Computed values

PBEsol run on VWRhPt (Pmmm), Re_W center, site fraction 1/8 finished: density of states within about 0.4 eV of the Fermi level = 0.639 states/eV per atom
HSE06 run on VPt5Ni6 (Immm) finished: density of states within about 0.4 eV of the Fermi level = 0.742 states/eV per atom
vdW-DF2 run on SrZn11 (I41/amd) finished: density of states within about 0.4 eV of the Fermi level = 0.211 states/eV per atom
PBEsol run on Ba3Ta2O7 (I4/mmm), neutral O vacancy (site 3 of 3), 24-atom cell finished: density of states within about 0.4 eV of the Fermi level = 0.345 states/eV per atom
r2SCAN run on B2 VRu (Pm-3m), Pd_V center, x_Pd = 25% finished: density of states within about 0.4 eV of the Fermi level = 0.910 states/eV per atom
r2SCAN+rVV10 run on Ti5MoCo4 (P4/mmm) finished: density of states within about 0.4 eV of the Fermi level = 1.008 states/eV per atom
HISS run on Pt8Sb (I4/mmm), neutral Sb_Pt center (next to 11 Pt and 1 Sb), 27-atom supercell finished: density of states within about 0.4 eV of the Fermi level = 0.566 states/eV per atom
r2SCAN+rVV10 run on Ta3RuSe8 (Cm), Sb_Se center (site 3 of 4), site fraction 1/16 (remark: doubtful: the cells may differ in a second way, such as a distortion that only some of them made, so their differences needn't come from the stated change) finished: density of states within about 0.4 eV of the Fermi level = 0.397 states/eV per atom
r2SCAN+SOC run on Pd4Ag3 (Immm) finished: density of states within about 0.4 eV of the Fermi level = 0.780 states/eV per atom
r2SCAN+D3(BJ)-ATM run on Ta5RhPt4 (P4/mmm), neutral Va_Pt center (site 2 of 2), 40-atom supercell finished: density of states within about 0.4 eV of the Fermi level = 0.627 states/eV per atom
BEEF-vdW run on TaW2S4Se2 (Cm) finished: density of states within about 0.4 eV of the Fermi level = 0.307 states/eV per atom
r2SCAN+SOC run on trigonal BaSi2, Sc_Ba center, x_Sc = 16.7% finished: density of states within about 0.4 eV of the Fermi level = 0.273 states/eV per atom